First-principles data

We ran r2SCAN on Sb substituting for Si at the B20 CoSi(001)/Ti-terminated TiN(111) coincidence interface (substituting on the most open Si site, one solute atom per 1.15 nm², matched at 6:15 surface cells, rotated by 0°, TiN strained by 1.5% and -2.4%) (remark: not checked against measurements; an idealized interface, with no sites tried inside the TiN; the host has moments that may be an artifact; the interface was relaxed in a higher electronic state) and found that its segregation energy from a substitutional site in bulk CoSi (negative if bound) is -1.35 eV.